Computed values

crystal	symmetry	case	functional	calculated band gap [eV]
Hf₂Al	I4/mcm	(100) facet, 16.9 Å thin film	BLYP	0.00